Calculated properties

[r2SCAN] Zr24O7N20 [P-31m, #162]: shear modulus μ = 95 GPa, elastic modulus (E) = 233 GPa
[r2SCAN] potarite (PdHg): shear modulus μ = 37 GPa, elastic modulus (E) = 100 GPa
[r2SCAN+U+rVV10] CaNi3O7 [R-3, #148]: shear modulus μ = 52 GPa, elastic modulus (E) = 135 GPa
[r2SCAN+rVV10] CuGeAsTe [P2/m, #10]: shear modulus μ = 20 GPa, elastic modulus (E) = 53 GPa
[r2SCAN+U] delafossite CuCoO2, ISPIN = 1: shear modulus μ = 74.4 GPa, elastic modulus (E) = 199 GPa
[r2SCAN] Na3Pd13Si2 [P4/mmm, #123]: shear modulus μ = 41 GPa, elastic modulus (E) = 111 GPa
[r2SCAN] Mg3Ni2 [Cmmm, #65]: shear modulus μ = 28 GPa, elastic modulus (E) = 73 GPa
[r2SCAN] Hf2Ni2InSb [I-42d, #122]: shear modulus μ = 83 GPa, elastic modulus (E) = 206 GPa
[r2SCAN] Li3Ca2PN4 [P21]: shear modulus μ = 60 GPa, elastic modulus (E) = 145 GPa
[r2SCAN] Mg5Co2Ti7N14 [C2/m, #12]: shear modulus μ = 151 GPa, elastic modulus (E) = 368 GPa
[r2SCAN] BeGeB2N4 [I-4]: shear modulus μ = 241 GPa, elastic modulus (E) = 567 GPa
[r2SCAN] CaSe (calcium selenide) [R-3m, #166]: shear modulus μ = 34 GPa, elastic modulus (E) = 84 GPa